Calculated properties

We ran LDA on a (11-20) slab of kotulskite (palladium monotelluride) (film thickness 6.2 Å) (remark: doubtful: it includes the strain energy of another functional's geometry) and found that its E_surf is 0.72 J m⁻².
Measurements on ZrO2 (phase not stated) find a mean surface energy of 0.6 J/m². We ran GGA-PBEsol on a (110) slab of orthorhombic zirconia (ZrO2) in Pca21, No. 29 (film thickness 3.6 Å) and found that its E_surf is 1.10 J m⁻².
We ran EAM (force field) on the (110) surface of Ag4Cu in Pmmm (9.1 Å film) and found that its E_surf is 0.87 J m⁻².
When a (100) slab of tetragonal LaSc2Ga2 in I4/mmm, No. 139 (film thickness 6.6 Å) is calculated with LDA (remark: doubtful: it includes the strain energy of another functional's geometry), the E_surf is 1.39 J m⁻².
We ran r²SCAN on a (100) slab of tetragonal YTi2Al4 in I4/mmm, No. 139 (film thickness 10.3 Å) and found that its E_surf is 1.81 J m⁻².
We ran GGA-PBEsol on a (100) slab of monoclinic ScSeS in P21, No. 4 (film thickness 3.7 Å) (remark: doubtful: differences from other cells or methods may come from unequal k-meshes, smearings or other settings) and found that its E_surf is 0.56 J m⁻².
We ran HSE12 on a (10-10) slab of hexagonal LaAg2Sn in P63/mmc, No. 194 (film thickness 12.4 Å) (remark: doubtful: it includes the strain energy of another functional's geometry) and found that its E_surf is 0.99 J m⁻².
When a (010) slab of monoclinic NaHClBr in Cm, No. 8 (film thickness 4.4 Å) is calculated with PBEsol+D3(BJ) (remark: doubtful: it includes the strain energy of another functional's geometry), the E_surf is 0.25 J m⁻².